Simulation summary

ordered Cd$_{0.5}$Zn$_{0.5}$O in P3m1, (10-10) in-plane biaxial strain of +1.5%
functional: PBEsol+U
energy relative to the unstrained cell: 2.847 meV/atom
mean in-plane stress, positive in tension: 2.211 GPa

Zr2Se3Te in P-3m1
functional: PBE+D3(BJ)
remark: doubtful
volume: 25.2 Å³/atom

ordered GaP$_{0.25}$As$_{0.75}$ in Amm2, constrained to the In$_4$PAs$_3$ lattice
functional: GFN1-xTB (tight binding)
shear modulus (Hill average): 23.51 GPa
Young's modulus (Hill average): 54.41 GPa
Poisson's ratio (Hill average): 0.157
longitudinal speed of sound in a polycrystal: 3.796 km/s
transverse speed of sound in a polycrystal: 2.421 km/s
elastic Debye temperature: 261.9 K

MgNiTi4O8 in F-43m
functional: DFT-PBEsol
lattice constant a: 8.388 Å
density: 4.530 g/cm³
mean distance to the nearest neighbour: 1.969 Å

ordered Mg$_{0.5}$Zn$_{0.5}$ in P6$_3$/mmc, (0001) in-plane biaxial strain of -1%
functional: DFT-PBEsol
remark: doubtful
energy relative to the unstrained cell: 1.092 meV/atom

SnPbGeSi in Pmm2, (001) in-plane biaxial strain of +3%
functional: SCAN
density of states within about 0.4 eV of the Fermi level: 0.096 states/eV per atom

Tl in P63/mmc, +0.5% biaxial strain in the (0001) plane
functional: PW91
density of states within about 0.2 eV of the Fermi level: 0.443 states/eV per atom
mean Fermi velocity: 10.61 10⁵ m/s
energy relative to the unstrained cell: 0.006 meV/atom
mean in-plane stress, positive in tension: 0.235 GPa

Zn$_2$CdTe$_3$ in Cmc2$_1$
functional: rSCAN
calculated smallest direct gap: 1.540 eV

ErNi4Ag in F-43m
functional: MACE-MPA-0 (machine-learned potential)
longitudinal speed of sound in a polycrystal: 4.790 km/s
transverse speed of sound in a polycrystal: 2.531 km/s
elastic Debye temperature: 349.4 K

SnSi5 in I-4m2
functional: DFT-PBEsol
energy of formation: 0.09 eV/atom

ordered Mg$_{0.5}$Zn$_{0.5}$Se in P3m1, uniaxial strain ε = +1.5% along [11-20]
functional: RPBE+D3
mean electron mass: 0.14 m_e

HfPtS$_2$Te$_2$, atomically thin sheet, ε$_{yy}$ = +3%, other strain components zero, y in-plane and ⊥ shortest lattice vector
functional: DFT-r2SCAN
remark: doubtful
electron affinity: 4.53 eV

monostrontium ruthenate (SrRuO$_3$) in I4/mcm
functional: SevenNet-l3i5 (machine-learned potential)
energy of formation: -1.76 eV/atom

B1 cadmium monoxide
functional: PBE+U
bulk modulus: 143 GPa
measured: bulk modulus = 148 GPa (monteponite, isothermal)

GeSc2S2Te2, sheet, +2% biaxial strain in its plane
functional: r2SCAN+rVV10
remark: doubtful
work function: 5.29 eV

MgCdZnO$_3$ in Imm2, uniaxial strain ε = -1.5% along [100]
functional: MACE-MPA-0 (machine-learned potential)
volume: 13.6 Å³/atom

hexagonal LaCl3 in P63/m, -1.6% biaxial strain in the (0001) plane
functional: DFT-PBE
lowest optical phonon at the zone centre (negative if imaginary): 75.94 cm⁻¹
mean electronic relative permittivity: 3.793
long-wavelength refractive index (mean over directions): 1.948
birefringence (extraordinary less ordinary index): 0.086
measured: unstrained LaCl3 (hexagonal, P63/m): electronic permittivity = 3.71 (single crystal, in the basal plane, IR reststrahlen reflection fit), refractive index = 1.9

ordered Cd$_{0.8}$Hg$_{0.2}$Te in Imm2
functional: DFT (LDA)
volume: 33.6 Å³/atom

strontium titanium trioxide (SrTiO$_3$) in P6$_3$/mmc, uniaxially strained by +2% along [1-100], zero transverse strain
functional: DFT-PBEsol
calculated band gap: 1.86 eV
measured: unstrained SrTiO3 (perovskite): band gap = 3.2 eV (approximate value)

GaB$_2$P$_3$ in P3m1
functional: DFT-r2SCAN
remark: doubtful: the gap is so narrow that the bands may be inverted
hole mass (harmonic mean over directions): 0.284 m_e

ordered Sn$_{1.5}$Ge$_{1.5}$N$_4$ in R-3m, +2.25% equibiaxial strain in (0001), other strain components zero
functional: PBE+D3(BJ)
calculated band gap: 0.65 eV

ordered ZnS$_{0.75}$Se$_{0.25}$ in P3m1, (0001) in-plane biaxial strain of -2%
functional: DFT-PBE
strain normal to the (0001) plane: 1.204 %

SrMn$_2$As$_2$ in P-3m1, (0001) in-plane biaxial strain of +2%
functional: DFT-PBEsol
remark: not the ground state
net moment: 1.07 μB/atom

RuBiO$_3$ in Pm-3m
functional: DFT-PBEsol
density of states within about 0.2 eV of the Fermi level: 0.746 states/eV per atom
spin polarisation near the Fermi level: -36.78 %
largest spin moment on one atom: 0.483 μB